LDA run on monoclinic Cd3S2Se2Zn(010) in No. 8, 6.3 Å slab finished: ionization energy = 5.9 eV
r²SCAN run on rhombohedral GaInSe3(11-20) in No. 161, 6.8 Å slab finished: ionization energy = 6.1 eV
PBE+D3(BJ) run on Na2S, (111) film, about 11 Å thick, with Li for the outermost Na finished: ionization energy = 5.2 eV
GGA-PBEsol run on orthorhombic GaIn2P3(010) in No. 44, 18.2 Å slab finished: ionization energy = 5.1 eV
GGA-PBE run on InSb-I(110), 4.7 Å slab finished: ionization energy = 4.8 eV; vs lab value: ionisation energy 4.77 eV (single crystal, (110) face, 300 K, p-type, 5e14 cm-3, photoelectric emission)
GGA-PBE run on rhombohedral CdSSeZn(11-20) in No. 160, 4.0 Å slab finished: ionization energy = 6.0 eV
PBE+D3(BJ) run on wurtzite TeZn(10-10), 11.1 Å slab finished: ionization energy = 5.1 eV; vs lab value: TeZn (phase not stated): ionisation energy 5.76 eV (photothreshold)
r2SCAN+D4 run on hexagonal SeZn(11-20), 8.1 Å slab finished: ionization energy = 6.1 eV; vs lab value: SeZn (F-43m): ionisation energy 6.7 eV (approximate)
revPBE run on Li2PdO2 in Immm, (010) surface, 7.6 Å film finished: ionization energy = 3.8 eV
r2SCAN+rVV10 run on α-OSn in No. 129, nanosheet, 2 ML finished: ionization energy = 4.7 eV; vs lab value: OSn (P4/nmm): ionisation energy 4.65 eV (film, p-type, measured in air, photoelectron spectroscopy in air)
GGA-PBEsol run on monoclinic CuP2(110) in No. 14, 3.5 Å slab finished: ionization energy = 4.9 eV
r²SCAN run on rhombohedral ordered In0.8Ga0.2P(11-20) in No. 160, 4.2 Å slab finished: ionization energy = 5.7 eV